Calculated properties

Within HSE06 ΔSCF on r2SCAN+rVV10 geometries, a C atom (in C10H25HfN2O; bonded to 3 H and C; one of 5 alike) of the adsorbed product of the step O-Hf(NEtMe)3* + tBuOH → O-Hf(NEtMe)2(OtBu)* + HNEtMe (earlier: Hf(NEtMe)4 binds at O-H and loses NEtMe as HNEtMe) on α-cristobalite SiO2(101) with 4.9 single silanols per nm² (coverage 0.61 per nm²) (remark: not checked against measurements; the product may have lower forms) is found to have a core-level C 1s binding-energy shift (relative to C bonded to 3 H and C in gaseous tBuOH) of -0.55 eV. Within HSE06 ΔSCF on r2SCAN+rVV10 geometries, a C atom (in C4H10AlO; bonded to 3 H and Al) of the adsorbed product of the step O-H* + AlMe2(OiPr) → O-AlMe(OiPr)* + CH4 on hydroxylated m-HfO$_{2}$($\bar{1}$11) termination (per nm²: 2.3 terminal OH, 2.3 μ-OH, 2.3 H$_{2}$O) (θ = 0.76 nm⁻²) (remark: not checked against measurements; the product may have lower forms) is found to have a C 1s core-level shift with respect to C bound to 3 H and Al in gaseous dimethylaluminum isopropoxide of -0.93 eV.